Compound	Symmetry	Case	Method	Remark	Result
clean Ru(0001)	-	H2 adsorbed on a full inhibitor layer of (dimethylamino)trimethylsilane (bound by SiMe3(NMe2) → SiC5H14N* + ½ H2; 1.9 per nm²), A = 1.57 nm² per cell	r²SCAN+rVV10	this method missed its lab check on layers' densities and losses; includes a rearrangement of the surface; the adsorbed molecule has a nearly broken bond	E$_{ads}$ of the molecule (negative = bound) -0.32 eV
coincidence interface of Mo(110) with two sheets of graphene	-	16:22 coincidence cell, 6.2° rotation, graphene strained -0.1% and -2.6%	r²SCAN+rVV10	the same calculation in r2SCAN missed its lab check; an idealized interface; a lower structure may exist	work of adhesion, W$_{ad}$ 0.99 J/m2
fluorinated wurtzite ZnO(10-10), with 11.9 F per nm²	-	ligand transfer F* + Zn(CH3)2 → CH3* + ZnF(CH3), which hands CH3 to a top Zn atom (originally bonded to 4 F and 1 O), 1.34 nm² cell	transition-state theory on HSE06-D3(BJ)//r²SCAN+rVV10	r2SCAN+rVV10 missed its lab check on barriers; other bonds change too; the products lie above the transition state; the surface is metastable, as it has a lower form	log10(rate/s⁻¹) per free site, from the gas at 1 Torr and 150 °C 4.1; log10(rate/s⁻¹) per free site, from the gas at 1 Torr and 250 °C 3.6; log10(rate/s⁻¹) per free site, from the gas at 1 Torr and 350 °C 3.3; lg(k/s⁻¹) at 150 °C, reactant state an intermediate 7.2; lg(k/s⁻¹) at 250 °C, reactant state an intermediate 8.2; lg(k/s⁻¹) at 350 °C, reactant state an intermediate 8.9
gas-phase reaction Ta((CH3)3CN)(N(CH3)2)3 → Ta((CH3)3CN)(CH3NCH2)(N(CH3)2) + HN(CH3)2	-	-	CCSD(T)//PBE0-D3(BJ)	not checked against measurements	molar reaction enthalpy at 298 K 263.9 kJ mol⁻¹
Hf(OMe)4 adsorbed on Si(100)-(2×1), with one OH and one H on each dimer, and every OH on the same side of the row	-	not dissociated, surface concentration 0.85E14 cm-2	r²SCAN+rVV10	not checked against measurements; counts from the monomer, though the vapour can be largely dimers	binding energy to the surface (negative if bound) -1.29 eV
the gas-phase dissociative electron attachment e⁻ + SiBr(OMe)3 → SiBr(OMe)2 + OCH3⁻	-	-	B2GP-PLYP-D3(BJ)//ωB97X-D3(BJ)	not checked against measurements	thermochemical threshold E$_{th}$(0 K) 3.66 eV
Ti5Si3	P63/mcm	(10-11) surface, outer planes as cut: Ti/Si/Ti2/Si at depths of 0.0/0.1/0.7/1.2 Å	optB88-vdW//rev-vdW-DF2	not checked against measurements	specific surface energy (at mid-range chemical potentials) 2.34 J/m2
C-type Y$_{2}$O$_{3}$	-	O$_{i}$-H$_{i}$ pair, charge +1, atom: O with 1 O at 1.48 Å and 3 Y at 2.21 to 2.35 Å, bonded to the defect's own O	HSE06 ΔSCF on r²SCAN geometries	such values missed their lab check	O 1s core-level shift relative to the perfect crystal 3.21 eV